We ran r2SCAN+D3(BJ) on a 2D sheet of monoclinic Bi<sub>2</sub>Sb<sub>2</sub>STe<sub>5</sub> (space group Cm) (1 layer) and found that its energy of formation is -0.2 eV/atom.

When substitutional Ca on the Ti site in AlB2-type titanium diboride (space group P6/mmm) (1 in 8) is calculated with DFT (LDA), the density of states within about 0.4 eV of the Fermi level is 0.183 states/eV per atom.

We ran hybrid DFT (HSE06) on Mg8Ag8Zn15Ga (space group I-4m2) and found that its density of states within about 0.4 eV of the Fermi level is 0.232 states/eV per atom.

When the (001) face of tetragonal WRh<sub>2</sub> (space group I4<sub>1</sub>/amd) (5.7 Å film) is calculated with DFT-PBEsol, the computed band gap is 0.0 eV.

When orthorhombic ZrHf<sub>2</sub>S (space group Cmcm) is calculated with PET-OMat-S (machine-learned potential), the energy of formation is -0.7 eV/atom.

When the (111) face of cubic Hf<sub>2</sub>Co<sub>6</sub>B (space group Fm-3m) (8.6 Å film) is calculated with DFT (r2SCAN), the density of states within about 0.2 eV of the Fermi level is 0.604 states/eV per atom, the spin polarisation near the Fermi level is -56.70 % and the largest spin moment on one atom is 1.274 μB.

When the (10-10) face of hexagonal Hf<sub>2</sub>NiAsP (space group P6<sub>3</sub>/mmc) (6.5 Å film) is calculated with HISS (remark: doubtful: it includes the strain energy of another functional's geometry), the surface energy is 2.1 J/m2.

We ran EAM (force field) on tetragonal FePt<sub>2</sub>Au (space group P4/mmm) (remark: doubtful: it relaxed to a cell whose proportions differ from the given one's by over 8%) and found that its volume is 14 Å³/atom.